DFT results

Q: What does PBEsol on HSE06 geometries give for the (N_C + V_Si) complex in 3C-CSi (F-43m) (3C polytype, charge 0, spin 3/2, about C3v symmetry, nucleus: Si with 4 C at 1.88 to 1.89 Å, 4.6 Å from the atom with the most spin, mean of 3 alike) (remark: a state with opposed spins is lower; not HSE06's ground state; the isotropic part lacks core polarization)?
A: The isotropic hyperfine interaction with the ²⁹Si nucleus is -1.98 MHz and the ²⁹Si dipolar hyperfine coupling T (A∥ = a_iso + 2T) is -0.51 MHz.

Q: What does BEEF-vdW on rev-vdW-DF2 geometries give for an ordered monolayer of the thiol C11H24S (R-SH → RS* + ½ H2, R = undecyl) on bare Cu(100) substrate (remark: this kind of calculation missed its lab check; without the metal adatoms that real thiolates bind)?
A: The surface coverage that minimizes the energy per molecule (out of 3.94, 4.51 and 5.26) is 4.51 molecules/nm².

Task: estimate the ωB97M-V//ωB97X-D3(BJ) result for the gas-phase dissociation TaCl4(acac)⁺ → TaCl3(acac) + Cl⁺ (acac: acetylacetonato) (remark: not checked against measurements).
Answer: D(0 K) 7.91 eV

Q: What does LAK on r2SCAN geometries give for an O atom (bonded to 3 In and 1 Zn; 3.95 Å from the defect) at an O vacancy holding one H (charge +1; as H on metal; the missing O was bonded to 3 In and 1 Zn; nearest metals Zn at 2.0 Å, In at 2.1 Å, In at 2.2 Å, In at 2.7 Å and Zn at 2.8 Å) in non-crystalline In-Zn oxide of metal composition In:Zn = 1:3 (remark: such values missed their lab check; a learned potential made the glass)?
A: The ¹⁷O QCC (C_Q) is -3.92 MHz.

Q: What does PBE0-D3(BJ)/SMD//B3LYP-D4 with 12 explicit outer waters give for [Sb(OH)3](aq) + C5H8O2(aq) = [Sb(C5H7O2)(OH)2](aq) + H2O (ligand, in any protonation state: acetylacetonate) (remark: not checked against measurements, and ωB97M-V/SMD's mean absolute error on binding constants is 1.8 log units)?
A: The log K at 25 °C is -1.1.

Q: What does r2SCAN ΔSCF on r2SCAN+rVV10 geometries give for a Cl atom (bonded to In of the surface; accepting an H bond from O) of reacted HCl (split into Cl (on In) and H (on O)) on OH-terminated amorphous InGaZnO4 (6.9 OH nm⁻²) (coverage 0.86 per nm²) (remark: not checked against measurements; one small patch, and a learned potential made the glass; the surface is metastable, as it has a lower form; other products may be lower)?
A: The Cl 2p3/2 XPS chemical shift referenced to the Cl atom bonded to H in the free HCl molecule is -3.93 eV, the initial-state contribution to the chlorine 2p3/2 chemical shift from chlorine bonded to hydrogen in HCl vapour is -1.45 eV and the screening contribution to the Cl 2p3/2 binding energy shift with respect to Cl bound to H in gaseous HCl is -2.48 eV.

Task: estimate the r2SCAN+rVV10//rev-vdW-DF2 result for CH2OH adsorbed on Ir(211) (remark: the same calculation in rev-vdW-DF2 missed its lab check; some starts fell apart, so it may be short-lived).
Answer: E_form (ref. CH4(g), H2O(g), H2(g)) 0.16 eV

Q: What does optB88-vdW//r2SCAN+rVV10 give for the reaction [C6H5N]H* + Ru(dmpd)2 → [C6H5N]Ru(dmpd)* + Hdmpd (Ru(dmpd)2 = bis(2,4-dimethylpentadienyl)ruthenium) at a full inhibitor layer of aniline (bound by aniline → C6H6N* + ½ H2; 1.9 per nm²) on clean ruthenium (0001) surface (1.57 nm² cell) (remark: not checked against measurements)?
A: The energy of the adsorbed products relative to the separated reactants is 0.73 eV.

Task: estimate the rev-vdW-DF2//r2SCAN+rVV10 result for SiH2(NEt2)2 adsorbed on hydroxylated hexagonal La2O3(0001), with 10.0 OH per nm² (coverage 0.83 per nm², intact) (remark: not checked against measurements; one of several forms of this termination; the surface is metastable, as it has a lower form; a bond of the surface opens).
Answer: binding energy to the surface (negative if bound) -1.11 eV

Q: What does r2SCAN give for lithium interstitial in amorphous In2O3 (charge +1, mean over cells) (remark: a learned potential made the glass)?
A: The Bader charge of Li at the start of migration is 0.88 e, the net spin moment at the start of migration is 0 μB, the nearest-neighbour distance of Li in the initial state of migration is 1.82 Å and the strain energy of the glass in the initial state of migration is 0.95 eV.

Task: estimate the B2GP-PLYP-D3(BJ)//ωB97X-D3(BJ) result for the gas-phase dissociative ionization e⁻ + Si(iPr)3 → Si(iPr)2 + iPr⁺ + 2 e⁻ (remark: not checked against measurements).
Answer: thermochemical threshold E_th(0 K) 9.72 eV

Q: What does rev-vdW-DF2 give for BF2 on Rh(111)?
A: The Bader net charge Q_ads is 0.03 e, the ΔWF on adsorption, 1.01 nm² per adsorbate is 0.35 eV and the top harmonic vibrational frequency of the adsorbed species is 1232 cm-1.

Task: estimate the ωB97X-D3(BJ) result for gaseous Mo(O)MeCl⁻ (doublet, anion of: chloro(methyl)oxomolybdenum).
Answer: internuclear separation R(Mo–O) 1.670 Å, internuclear separation R(Mo–C) 2.164 Å, internuclear separation R(Mo–Cl) 2.356 Å, C–Mo–Cl angle 121 degrees, C–Mo–O angle 114 degrees and Cl–Mo–O angle 125 degrees

Task: estimate the HSE06 on r2SCAN geometries result for an O atom (bonded to 2 In, 1 Ga and 1 Zn at 1.87 to 2.27 Å) in amorphous mixed oxide of indium, gallium and zinc in the atomic proportions 1:3:6 (defect-free, quenched sample 1) (remark: such values missed their lab check; a learned potential made the glass).
Answer: ¹⁷O QCC (C_Q) 5.68 MHz

Task: estimate the ωB97M-V//ωB97X-D3(BJ) result for the gas-phase dissociative ionization e⁻ + GaMeF → GaF + CH3⁺ + 2 e⁻ (remark: not checked against measurements).
Answer: thermochemical threshold E_th(0 K) 10.41 eV

Task: estimate the HSE06 ΔSCF on r2SCAN+rVV10 geometries result for an O atom (bonded to 2 C) of gaseous 1-methoxy-2-methyl-2-propanol (Hmmp) (isolated molecule).
Answer: oxygen 1s ionisation energy referred to the vacuum level and calibrated against one measured line 538.56 eV and O 1s chemical shift referenced to the oxygen atom bonded to 2 H in the free H2O molecule -1.34 eV